Within HSE06, Na2MgHgF6 in R3, no. 146 (R3 chemical order, 50% hetero-pairs) is found to have a computed band gap of 4.60 eV.
Within PBEsol+DMFT, RbTiBr3 in P6_3/mmc, no. 194 (biaxially strained by -1.6% in the (11-20) plane) is found to have a largest lasting moment of a d shell in the paramagnet of 1.379 μB, a largest instantaneous moment of a d shell of 1.844 μB and a mass enhancement of the quasiparticles of 3.588.
Zr2GeAsTe2 in P-4m2, no. 115 was studied in rSCAN (remark: doubtful: it includes the strain energy of another functional's geometry), where its formation energy equals -0.92 eV per atom.
AlCu7 in P2/m, no. 10 was studied in GFN1-xTB (tight binding) (remark: doubtful: it relaxed to a cell whose proportions differ from the given one's by over 8%), where its volume equals 14.6 Å³ per atom.
Cu4As6N12O in I-43m was studied in r²SCAN, where its volume equals 12.8 Å³ per atom.
Sr4Bi2O in I4/mmm was studied in r²SCAN, where its computed band gap equals 1.26 eV.
Within MACE-MPA-0 (machine-learned potential), TiMnFe2 in P4/mmm, no. 123 is found to have a lowest optical phonon at the zone centre (negative if imaginary) of 155.6 cm⁻¹.
Within SevenNet-0 (machine-learned potential), Ga2S2Te in I41md (-1% biaxial strain in the (110) plane) is found to have a volume of 26.8 Å³ per atom.
Within r²SCAN, Au5Ag4 in I4/mmm is found to have a lattice constant a of 8.753 Å, a lattice constant c of 4.092 Å, a density of 15.00 g/cm³ and a mean distance to the nearest neighbour of 2.897 Å.
CsRuO3 in R-3m, no. 166 was studied in SevenNet-l3i5 (machine-learned potential), where its lowest optical phonon at the zone centre (negative if imaginary) equals -108.3 cm⁻¹.
Ru3Ir2Ni2 in R-3m, no. 166 was studied in MACE-MPA-0 (machine-learned potential), where its volume equals 13.4 Å³ per atom.
Li7TaO6 in R3 was studied in rVV10 (remark: doubtful), where its mean electron effective mass equals 2.42 electron masses.
half-Heusler ErNiBi in F-43m was studied in HSE06, where its net magnetic moment equals 1.00 μB per atom.
Cu2Al3 in P-3m1, no. 164 (uniaxially strained by +0.8% along [1-100]) was studied in PBEsol, where its computed band gap equals 0.00 eV.
CdGa4Sb4S in R3m (+0.8% uniaxial strain along [11-20]) was studied in r²SCAN, where its energy relative to the unstrained cell equals 0.419 meV/atom and its uniaxial stress, positive in tension equals 0.662 GPa.
Ba2PbTiO6 in Fm-3m, no. 225 was studied in GW (G0W0 from PBE), where its computed smallest direct gap equals 2.609 eV.